{"formula": "a-InGaZnO (In:Ga:Zn = 5:1:3)", "case": "O atom (bonded to 2 In and 3 Zn; 2.96 Å from the defect) at an O vacancy holding one H (charge +1; as H on metal; the missing O was bonded to 3 In and 1 Zn; nearest metals In at 2.0 Å, In at 2.4 Å, In at 2.5 Å, Zn at 2.9 Å and In at 3.4 Å)", "xc": "r²SCAN", "remark": "not checked against measurements; a learned potential made the glass; the structure isn't a minimum in HSE06; without the cell's charged background, about 0.2 eV higher per unit of positive charge; with the core hole its sign may differ", "O 1s XPS binding energy shift (initial-state approximation) referenced to the mean of all O sites in the defect-free film [eV]": -0.02, "initial-state O 1s core-level shift (CLS) from the same atom's binding energy in the pristine structure [eV]": 0.21}
{"formula": "bare monoclinic HfO₂(001) substrate", "case": "ordered monolayer of the thiol C10H5F17S (R-SH → RS* + H*, R = 1H,1H,2H,2H-perfluorodecyl, H* on a surface anion)", "xc": "BEEF-vdW on rev-vdW-DF2 geometries", "remark": "this kind of calculation missed its lab check", "optimal packing density among 1.9, 2.53 and 3.79 (lowest energy per molecule) [molecules/nm²]": 1.90}
{"formula": "gas-phase reaction Fe(PF3)5 → Fe(PF3)4 + PF3", "xc": "ωB97M(2)//PBE0-D3(BJ)", "remark": "this method missed its lab check; far from the other functionals", "bond strength as the dissociation enthalpy at T = 298 K [kJ mol⁻¹]": 305.6}
{"formula": "Si–Si bond rupture in aqueous medium with F⁻ as the etching species (silicon represented by the cluster Si(OH)₃–SiH₂OH)", "case": "with 3 extra explicit water molecules and 1 M etchant, via an associative route", "xc": "PBE0-D3(BJ)/SMD//B3LYP-D4", "remark": "this method missed its lab check", "complexation free energy at 25 °C (reactant complex minus separated reactants) [kJ mol⁻¹]": 1.3, "ΔG‡(TS1) vs. separated reactants (Si–F formation, 25 °C) [kJ mol⁻¹]": 37.3, "ΔG for forming the first intermediate, an adduct, from the separate reactants at 25 °C [kJ mol⁻¹]": 25.0, "Gibbs free energy ΔG at 25 °C of the second transition state, in which the Si–Si bond breaks, referenced to infinitely separated reactants [kJ mol⁻¹]": 61.7, "relative Gibbs energy ΔG of INT2 (bond cleaved, incoming group bound to the central atom, 25 °C, separated reactants as zero) [kJ mol⁻¹]": 33.6, "ΔG‡ for H transfer via TS3 measured from the separated reactants at 25 °C [kJ mol⁻¹]": 34.2}